| formula | system | method | remark | result |
|---|---|---|---|---|
| atomic Nb adsorbed on Si-terminated NbSi2(10-12) precovered with 9.8 Si per nm² | 1.53 nm² cell | rev-vdW-DF2 | the surface itself rearranges | total net Bader charge summed over the adsorbate atoms 0.79 e; adsorption-induced work function shift Δφ -0.06 eV; wavenumber of the stiffest harmonic adsorbate mode 196 cm^-1 |
| acetylacetone (enol) adsorbed on α-cristobalite SiO2(101) with 4.9 Si-H per nm² | coverage 0.61 per nm², intact | r²SCAN+rVV10 | at best metastable, as a reacted form is lower in r2SCAN+rVV10 | q_ads (Bader, net) 0.00 e; VL shift upon adsorption -0.29 eV |
| WF6 adsorbed on zinc-blende ZnS(110), with one H2S for each top Zn, a third of them split into SH and H | coverage 0.82 per nm², intact | r²SCAN+rVV10 | - | q_ads (Bader, net) -0.05 e; VL shift upon adsorption -0.07 eV |
| SiH2Cl2 adsorbed on Si-terminated Mo3Si(110) precovered with 3.0 CO per nm² | 1.35 nm² cell | rev-vdW-DF2 | an adsorbed state may be short-lived; it may split as it lands | total net Bader charge summed over the adsorbate atoms -0.46 e; adsorption-induced work function shift Δφ 0.18 eV; wavenumber of the stiffest harmonic adsorbate mode 1532 cm^-1 |
| Ru(EtCp) adsorbed on Ru(10-15) precovered with 11.8 O per nm² | 1.35 nm² cell | rev-vdW-DF2 | the search may have missed a lower arrangement of the layer | total net Bader charge summed over the adsorbate atoms 1.15 e; adsorption-induced work function shift Δφ -1.35 eV; wavenumber of the stiffest harmonic adsorbate mode 3152 cm^-1 |
| cyclic adsorbate cyclo[CCH(O)CH2CH2CCHCH2CH2] on a Rh(100) slab | - | rev-vdW-DF2 | some starts fell apart, so it may be short-lived | total net Bader charge summed over the adsorbate atoms -0.77 e; work function shift on adsorption at 1 adsorbate per 1.16 nm² -0.97 eV; wavenumber of the stiffest harmonic adsorbate mode 2988 cm^-1 |
| RuCp2 adsorbed on hydroxylated monoclinic ZrO2(-111), with 2.3 terminal OH, 2.3 bridging OH and 2.3 H2O per nm² | coverage 0.75 per nm², intact | r²SCAN+rVV10 | - | q_ads (Bader, net) 0.05 e; VL shift upon adsorption -0.66 eV |
| EtSH adsorbed on Si(111), with one OH on each top Si atom | coverage 0.87 per nm², intact | r²SCAN+rVV10 | an idealized termination | q_ads (Bader, net) 0.05 e; VL shift upon adsorption 0.05 eV |
| Al(N(CH3)2)Cp adsorbed on Al/Cu-terminated η2-CuAl(001) (axes b < c < a) | - | rev-vdW-DF2 | - | total net Bader charge summed over the adsorbate atoms -0.01 e; work function shift on adsorption at 1 adsorbate per 1.23 nm² -0.26 eV; wavenumber of the stiffest harmonic adsorbate mode 3137 cm^-1 |
| SiHCl3 on Si-precovered (7.9 nm⁻²), Si-terminated TaSi2(10-12) | 1.53 nm² cell | rev-vdW-DF2 | - | total net Bader charge summed over the adsorbate atoms -0.06 e; adsorption-induced work function shift Δφ 0.11 eV; wavenumber of the stiffest harmonic adsorbate mode 2206 cm^-1 |
| SiF3 on Si-terminated IrSi(011) (cell axes b < a < c) pre-covered with 5.1 Cl/nm² | 1.57 nm² cell | rev-vdW-DF2 | - | total net Bader charge summed over the adsorbate atoms 0.26 e; adsorption-induced work function shift Δφ 0.15 eV; wavenumber of the stiffest harmonic adsorbate mode 880 cm^-1 |
| CH3CHCH adsorbed on Si-terminated CoSi2(111) precovered with 16.1 Si per nm² | 1.12 nm² cell | rev-vdW-DF2 | - | total net Bader charge summed over the adsorbate atoms -0.64 e; adsorption-induced work function shift Δφ -0.55 eV; wavenumber of the stiffest harmonic adsorbate mode 3028 cm^-1 |
| Ni(iPr-amd)2 adsorbed on Al/Ni-terminated NiAl(110) precovered with 12.2 Al per nm² | 1.64 nm² cell, iPr-amd: N,N'-diisopropylacetamidinate | rev-vdW-DF2 | the surface itself rearranges | total net Bader charge summed over the adsorbate atoms -2.69 e |
| cyclic adsorbate cyclo[C(CF3)CHC(CF3)OSiO] on an Ir(111) slab | - | rev-vdW-DF2 | - | total net Bader charge summed over the adsorbate atoms 0.42 e; work function shift on adsorption at 1 adsorbate per 1.61 nm² 0.13 eV; wavenumber of the stiffest harmonic adsorbate mode 3113 cm^-1 |
| SiH2CH3 adsorbed on Ru/Si-terminated CsCl-type RuSi(110) precovered with 6.2 CO per nm² | 0.97 nm² cell | rev-vdW-DF2 | - | total net Bader charge summed over the adsorbate atoms 0.18 e; adsorption-induced work function shift Δφ -0.34 eV; wavenumber of the stiffest harmonic adsorbate mode 3045 cm^-1 |
| SiH2CH3 on Cl-covered, Si-terminated TiSi2(111) (C54 phase, Cl coverage 10.3 nm⁻²) | 1.36 nm² cell | rev-vdW-DF2 | the surface itself rearranges; the layer rearranges into a lower form than its reference; the layer has a lower arrangement that the search missed; may include a further rebuilding of the surface | total net Bader charge summed over the adsorbate atoms -0.15 e; adsorption-induced work function shift Δφ -0.38 eV; wavenumber of the stiffest harmonic adsorbate mode 3068 cm^-1 |
| aniline adsorbed on fluorinated wurtzite ZnO(0001), with 5.6 bridging F per nm² | coverage 0.92 per nm², intact | r²SCAN+rVV10 | the slab has an unscreened polarization field; a bond of the surface opens | q_ads (Bader, net) 0.23 e; VL shift upon adsorption -0.67 eV |
| acetylacetone (enol) adsorbed on fluorinated α-Al2O3(0001), with 5.1 terminal F and 5.1 bridging F per nm² | coverage 0.73 per nm², intact | r²SCAN+rVV10 | a bond of the surface opens | q_ads (Bader, net) 0.05 e; VL shift upon adsorption -2.28 eV |
| BF3 on clean Cu(100) | coverage 0.99 per nm², intact | r²SCAN+rVV10 | - | q_ads (Bader, net) -0.07 e; ΔWF on adsorption -0.08 eV |
| BH3 adsorbed on Mo(110) precovered with 10.7 O per nm² | 1.12 nm² cell | rev-vdW-DF2 | the layer rearranges into a higher form than its reference, and a lower one may exist; the layer has a lower arrangement that the search missed | total net Bader charge summed over the adsorbate atoms -0.63 e; adsorption-induced work function shift Δφ 0.22 eV |
| Sc(Me-amd)Cp2 adsorbed on Al/Sc-terminated Al3Sc(111) precovered with 3.4 C2H5 per nm² | 2.03 nm² cell, Me-amd: N,N'-dimethylacetamidinate | rev-vdW-DF2 | - | total net Bader charge summed over the adsorbate atoms -0.03 e; adsorption-induced work function shift Δφ 0.08 eV; wavenumber of the stiffest harmonic adsorbate mode 3149 cm^-1 |
| Ta(CH2)(ads) on nitrogen-terminated ε-TaN(10-11) | - | rev-vdW-DF2 | - | total net Bader charge summed over the adsorbate atoms 0.57 e; work function shift on adsorption at 1 adsorbate per 1.12 nm² -0.22 eV; wavenumber of the stiffest harmonic adsorbate mode 3071 cm^-1 |
| adsorbed CH3C(CH3)NC(CH2)NCH(CH2)CH2 on Ni–Si-terminated NiSi(010) (lattice constants ordered b < a < c) | - | rev-vdW-DF2 | - | total net Bader charge summed over the adsorbate atoms -2.72 e; work function shift on adsorption at 1 adsorbate per 1.73 nm² -0.63 eV; wavenumber of the stiffest harmonic adsorbate mode 3194 cm^-1 |
| atomic O adsorbed on Al/Cu-terminated θ-CuAl2(101) | - | rev-vdW-DF2 | - | total net Bader charge summed over the adsorbate atoms -1.79 e; work function shift on adsorption at 1 adsorbate per 1.41 nm² -0.02 eV; wavenumber of the stiffest harmonic adsorbate mode 567 cm^-1 |
| SiF3 adsorbate on a tetragonal WSi2(112) slab with Si termination and a pre-existing Si adlayer of 14.5 atoms/nm² | 1.24 nm² cell | rev-vdW-DF2 | an adsorbed state may be short-lived; the search may have missed a lower arrangement of the layer | total net Bader charge summed over the adsorbate atoms -0.31 e; adsorption-induced work function shift Δφ 0.32 eV; wavenumber of the stiffest harmonic adsorbate mode 891 cm^-1 |
| Ir(CO)/IrAl(110) adsorption system (Al/Ir-terminated, 6.8 Al(CH3)/nm² preadsorbed) | 1.02 nm² cell | rev-vdW-DF2 | - | total net Bader charge summed over the adsorbate atoms -2.80 e; adsorption-induced work function shift Δφ 0.97 eV; wavenumber of the stiffest harmonic adsorbate mode 1939 cm^-1 |
| SiH(NMe2)3 adsorbed on bare GaAs(110) | coverage 0.74 per nm², intact | r²SCAN+rVV10 | - | q_ads (Bader, net) 0.06 e; VL shift upon adsorption -0.97 eV |
| AsH3 adsorbed at the bare (10-10) facet of AlN | coverage 1.08 per nm², intact | r²SCAN+rVV10 | at best metastable, as a reacted form is lower in r2SCAN+rVV10 | q_ads (Bader, net) -0.02 e; VL shift upon adsorption -0.65 eV |
| Hf(HCl)(NH2)CpCl adsorbed on Hf/N-terminated HfN(100) | - | rev-vdW-DF2 | some starts fell apart, so it may be short-lived | total net Bader charge summed over the adsorbate atoms -1.73 e; work function shift on adsorption at 1 adsorbate per 1.03 nm² -0.06 eV; wavenumber of the stiffest harmonic adsorbate mode 3415 cm^-1 |
| CH3 adsorbed on a RuAl(100) slab, Al-terminated and precovered with 3.1 Cp per nm² | 1.61 nm² cell | rev-vdW-DF2 | - | total net Bader charge summed over the adsorbate atoms -0.77 e; adsorption-induced work function shift Δφ 0.06 eV; wavenumber of the stiffest harmonic adsorbate mode 3012 cm^-1 |
| H2/Al-terminated Al3Ti(110) with an I precoverage of 6.4 nm⁻² | 1.4 nm² cell | rev-vdW-DF2 | the layer has a lower arrangement that the search missed | total net Bader charge summed over the adsorbate atoms -0.01 e; adsorption-induced work function shift Δφ 0.00 eV; wavenumber of the stiffest harmonic adsorbate mode 4276 cm^-1 |
| Zr(CH3)I3 adsorbed on Al-terminated D023-ZrAl3(110) | - | rev-vdW-DF2 | - | total net Bader charge summed over the adsorbate atoms -1.27 e; work function shift on adsorption at 1 adsorbate per 1.47 nm² -0.02 eV; wavenumber of the stiffest harmonic adsorbate mode 2998 cm^-1 |